Calculated properties

- C (P6/mmm, #191): r²SCAN+rVV10 C 2p partial density of states at the Fermi level per eV per C atom 0.015
- PuNp₂O₆ (Immm, #71): r²SCAN+U nearest-neighbour bond length d(Pu–O) 2.34 Å, nearest-neighbour bond length d(Np–O) 2.35 Å
- Ag₂SrSiSe₂S₂ (C2, #5): r2SCAN C46 0.1 GPa
- AlGaCr (P4₂/mmc, #131): r2SCAN unscreened Drude ħω_p 2.79 eV, minimum unscreened plasma energy over polarizations 2.15 eV, lowest plasmon energy 15.49 eV, total solar absorptance of an opaque surface 54 %, visible light transmittance of a 10 nm film 18 %, spectral width of the hyperbolic regime 0.00 eV
- Zn₂Pd₈Mn (C2/m, #12): r2SCAN electronic DOS at the Fermi energy 0.47 per eV per atom
- HgCeCsS₃ (Cmcm, #63): r²SCAN+rVV10 size of the spin moment per cerium atom with spin-orbit interaction included 0.99 μB
- YMg5Ag (Cmcm): r2SCAN calculated band gap 0.0 eV
- Y2Ir3Si (R-3m): r2SCAN N(EF) including spin-orbit coupling 0.60 per eV per atom, atomisation energy per atom including spin-orbit effects 6.33 eV per atom
- Cu₂RhMg₂ (R3̄m, #166): r2SCAN ε2^inter(0.5 eV) 29, ε2^inter(0.75 eV) 31, ε2^inter(1 eV) 32, ε2^inter(1.25 eV) 28, ε2^inter(1.5 eV) 26, ε2^inter(2 eV) 14
- BiAu₂Er₅ (I4/mcm, #140): r2SCAN ε2^inter(0.5 eV) 49, ε2^inter(0.75 eV) 39, ε2^inter(1 eV) 38, ε2^inter(1.25 eV) 29, ε2^inter(1.5 eV) 20, ε2^inter(2 eV) 13
- ordered ZnIn₀.₅Ga₄.₅ (P6/mmm, #191): r2SCAN unscreened Drude ħω_p 7.92 eV, lowest plasmon energy 13.11 eV, plasmonic FOM (−Re ε/Im ε) at 633 nm 1.5, total solar absorptance of an opaque surface 13 %, visible light transmittance of a 10 nm film 10 %, spectral width of the hyperbolic regime 0.00 eV
- GaBr3 (P21/c): r²SCAN + SOC spin splitting of the valence band 0.00 meV, spin-splitting coefficient αVB 0.00 eV Å, spin-orbit-induced spin splitting in the conduction band 0.00 meV, conduction band spin splitting parameter αc 0.00 eV Å
- RuLa₂Ca₂ (P4/mmm, #123): r2SCAN absorption cross section per unit volume of a small sphere in water from 400 to 700 nm 28 μm²/μm³, absorption cross section per unit volume of a small sphere in water from 700 to 1350 nm 6.3 μm²/μm³
- TiSbSe₃ (Pnma, #62), 121Sb Mössbauer spectrum: r²SCAN+rVV10 isomer shift (IS) at the Sb site relative to InSb -5.09 mm/s, quadrupole coupling eQV_zz at the Sb site 9.39 mm/s, Sb-site Vzz -21.4 ×10²¹ V/m², asymmetry parameter η of the Sb EFG tensor 0.26
- Ir₄RhV₅ (P4/mmm, #123): r²SCAN + SOC orbital magnetic moment of rhodium with spins along c 0.001 μB, orbital contribution to the Rh magnetic moment with spins oriented along the a axis 0.007 μB
- PuP₂H₈Cl₆ (Fm3̄m, #225): r²SCAN+rVV10 magnetic moment 0.0 μB/atom
- BiYb₂Cs₂As (P4mm, #99): r²SCAN+rVV10 Bi-site Vzz 16.1 ×10²¹ V/m², asymmetry parameter η of the Bi EFG tensor 0.00, magnitude of e²qQ/h at the Bi site 164 MHz, max. NQR freq. (Bi) 27.4 MHz, As-site Vzz 2.36 ×10²¹ V/m², asymmetry parameter η of the As EFG tensor 0.00
- Ba₅P₂O₂ (Ima2, #46): r²SCAN+rVV10 compression modulus 45 GPa
- C₂H₂N₁₀Rb₂ (P2₁/c, #14): r²SCAN+rVV10 C44 10.0 GPa, C55 7.9 GPa, C66 17.2 GPa, C15 1.4 GPa, C25 0.4 GPa, C35 5.5 GPa
- AgCoTi₂ (P4/mmm, #123): r2SCAN reflectivity for light of wavelength 450 nm 48 %, reflectivity for light of wavelength 550 nm 47 %, reflectivity for light of wavelength 633 nm 51 %, reflectivity for light of wavelength 650 nm 52 %
- FeCo₂NaF₈ (Cmmm, #65): HSE06 calculated band gap 2.9 eV
- La₂CaB₁₀O₁₉ (C2, #5): r2SCAN C46 3.3 GPa
- TlPd₃K₂ (R3̄m, #166): r2SCAN ε2^inter(0.5 eV) 10, ε2^inter(0.75 eV) 10, ε2^inter(1 eV) 13, ε2^inter(1.25 eV) 14, ε2^inter(1.5 eV) 18, ε2^inter(2 eV) 14
- PtSrAs₂ (P2/m, #10): r2SCAN color coordinate L* 71, colour parameter a* 2, CIELAB b* (+ yellow, − blue) 4, C* (CIELAB color) 4